Simulation summary

r2SCAN gives a Zn atom (neighbours O at 2.00, 2.02, 2.03 and 2.44 Å; H at 1.59 Å; nearest metal Zn at 2.85 Å; 1.59 Å from the defect) at interstitial H (charge -1; as H on metal; nearest metals Zn at 1.6 Å, In at 2.1 Å, Zn at 2.8 Å, In at 3.0 Å and Ga at 3.3 Å) in InGaZnO₄ (amorphous) (remark: such values missed their lab check; a learned potential made the glass; usually not the lowest form at this charge) a ⁶⁷Zn quadrupole coupling C_Q (eQV_zz/h) of -22.0 MHz and a quadrupole asymmetry parameter η of 0.53. r2SCAN gives a Zn atom (bonded to 4 O; to 5 O without the defect; 2.67 Å from the defect) at an O vacancy (charge +2; the missing O was bonded to 1 In and 3 Zn; nearest metals Zn at 1.9 Å, In at 2.6 Å, Zn at 2.7 Å, Zn at 2.7 Å and Zn at 3.1 Å) in amorphous indium zinc oxide with an atomic In:Zn ratio of 1:3 (remark: such values missed their lab check; a learned potential made the glass) a ⁶⁷Zn quadrupole coupling C_Q (eQV_zz/h) of 29.6 MHz and a quadrupole asymmetry parameter η of 0.83.